First-principles data

[r²SCAN on PBEsol geometries] W (Im-3m), W vacancy at the 1/2⟨111⟩ screw dislocation line, b = 1/2⟨111⟩, line direction ⟨111⟩, defect spacing of 8.2 Å along the line (remark: this method missed its lab check): binding energy to the dislocation (positive = attractive) = 1.02 eV
[HSE06 on r²SCAN geometries] SiC (P63mc), substitutional V on the Si site at the C core of the basal 30° Shockley partial dislocation, 4H polytype, Burgers vector 1/3⟨1-100⟩, line along ⟨11-20⟩, glide plane (0001), core structure: glide set, with its core atoms paired along the line, one defect per 12.3 Å of line (remark: the same calculation in r2SCAN missed its lab check in Si): dislocation binding energy of the defect with charge 0, positive if attractive = 0.76 eV, dislocation binding energy of the defect with charge +1, positive if attractive = 0.40 eV, dislocation binding energy of the defect with charge -1, positive if attractive = 0.42 eV
[r²SCAN on RPBE geometries] Co (P63/mmc), Co-site Mo at an ⟨a⟩ edge dislocation of the prismatic slip system, b = 1/3⟨11-20⟩, ξ ∥ [0001], gliding on (1-100), periodic images of the defect 8.2 Å apart along the line (remark: this method missed its lab check in other metals; relaxed with another moment than this method's; this method wrongly puts fcc cobalt below hcp): binding energy to the dislocation (positive = attractive) = 0.77 eV
[dielectric-dependent r²SCAN hybrid on r²SCAN geometries] GaAs (F-43m), S on As's site at the Ga core of the Lomer edge dislocation, Burgers vector 1/2⟨110⟩, line along ⟨110⟩, glide plane (001), core structure: 5/7 ring, one defect per 16.0 Å of line (remark: the same calculation in r2SCAN missed its lab check in Si; includes the potential of a charged line, which depends on the cell; the crystal between the cell's cores is strongly sheared): dislocation binding energy of the defect with charge +1, positive if attractive = 1.10 eV
[r²SCAN on PBEsol geometries] Al (Fm-3m), oxygen interstitial at an edge dislocation with Burgers vector b = 1/2⟨110⟩, Burgers vector b = 1/2⟨110⟩, ξ = ⟨112⟩, glide on (111), linear defect density of 1 per 9.8 Å (remark: this method missed its lab check): binding energy to the dislocation (positive = attractive) = 0.25 eV
[RPBE on PBEsol geometries] Ru (P63/mmc), interstitial S atom at a prismatic edge dislocation with b = 1/3⟨11-20⟩, b = 1/3⟨11-20⟩, ξ ∥ [0001], gliding on (1-100), periodic images of the defect 8.5 Å apart along the line (remark: the same calculation in r2SCAN missed its lab check in other metals): binding energy to the dislocation (positive = attractive) = 4.57 eV
[HSE06 on r²SCAN geometries] Si (Fd-3m), substitutional Al on the Si site at the 30° Shockley partial dislocation, Burgers vector 1/6⟨112⟩, line along ⟨110⟩, glide plane (111), core structure: glide set, with its core atoms paired along the line, one defect per 15.4 Å of line (remark: the same calculation in r2SCAN missed its lab check): dislocation binding energy of the defect with charge -1, positive if attractive = 0.35 eV
[RPBE on PBEsol geometries] Ir (Fm-3m), interstitial F at the 1/2⟨110⟩ edge dislocation, Burgers vector 1/2⟨110⟩, line along ⟨112⟩, glide plane (111), one defect per 9.4 Å of line (remark: the same calculation in r2SCAN missed its lab check in other metals): binding energy to the dislocation (positive = attractive) = 3.65 eV
[dielectric-dependent r²SCAN hybrid on r²SCAN geometries] AlN (P63mc), Ga substituting for Al at a c-type threading screw dislocation (TSD), b = [0001], u = [0001], lowest-energy core of those found, linear defect density 1/(10.0 Å) (remark: the same calculation in r2SCAN missed its lab check in Si): dislocation binding energy of the defect with charge 0, positive if attractive = 0.26 eV
[r²SCAN on PBEsol geometries] Mo (Im-3m), He interstitial at the 1/2⟨111⟩ screw dislocation, b = 1/2⟨111⟩, line direction ⟨111⟩, defect spacing of 8.1 Å along the line (remark: this method missed its lab check in other metals): binding energy to the dislocation (positive = attractive) = 1.16 eV
[RPBE on PBEsol geometries] Cu (Fm-3m), Ir on Cu's site at the 1/2⟨110⟩ 60° dislocation, Burgers vector 1/2⟨110⟩, line along ⟨110⟩, glide plane (111), one defect per 7.6 Å of line (remark: the same calculation in r2SCAN missed its lab check): binding energy to the dislocation (positive = attractive) = 0.02 eV
[RPBE on PBEsol geometries] Rh (Fm-3m), Zn on Rh's site at the 1/2⟨110⟩ edge dislocation, Burgers vector 1/2⟨110⟩, line along ⟨112⟩, glide plane (111), one defect per 9.3 Å of line (remark: the same calculation in r2SCAN missed its lab check in other metals): binding energy to the dislocation (positive = attractive) = 0.24 eV
[HSE06 on r²SCAN geometries] Ge (Fd-3m), interstitial Ge at the 30° Shockley partial, Burgers vector 1/6⟨112⟩, line along ⟨110⟩, glide plane (111), core structure: glide set, with its core atoms paired along the line, one defect per 16.1 Å of line (remark: the same calculation in r2SCAN missed its lab check in Si; an electronic state is unsure): binding energy to the dislocation (positive = attractive) at a Fermi level 0.11 eV above the VBM = 1.17 eV, binding energy to the dislocation (positive = attractive) at a Fermi level 0.61 eV above the VBM = 1.63 eV
[HSE06 on r²SCAN geometries] InP (F-43m), Si on In's site at the P core of the 90° Shockley partial, Burgers vector 1/6⟨112⟩, line along ⟨110⟩, glide plane (111), core structure: glide set, with the double-period reconstruction, one defect per 16.7 Å of line (remark: the same calculation in r2SCAN missed its lab check in Si; includes the potential of a charged line, which depends on the cell): binding energy to the dislocation (positive = attractive) at a Fermi level 0.55 eV above the VBM = 0.27 eV, binding energy to the dislocation (positive = attractive) at a Fermi level 1.35 eV above the VBM = 0.96 eV
[HSE06 on r²SCAN geometries] GaN (P63mc), Mg_i at the core of the mixed threading dislocation with b = 1/3⟨11-23⟩, b = 1/3⟨11-23⟩, line direction [0001], slip plane (1-100), lowest-energy core found, one defect every 10.4 Å along the line (remark: the same calculation in r2SCAN missed its lab check in Si; the core shifts or is rebuilt, so it depends on the defects' spacing; may not be converged with the cell's size): defect–dislocation interaction energy at E_F = E_g/2 above the VBM, attraction counted as positive, charge 0 at the core and +2 in bulk = 3.85 eV, dislocation binding energy of the defect with charge +2, positive if attractive = 3.60 eV
[r²SCAN on PBEsol geometries] Ta (Im-3m), Rh solute substituting for Ta at the edge dislocation with Burgers vector 1/2⟨111⟩, Burgers vector b = 1/2⟨111⟩, ξ = ⟨112⟩, glide on (110), linear defect density of 1 per 8.0 Å (remark: this method missed its lab check): binding energy to the dislocation (positive = attractive) = 0.34 eV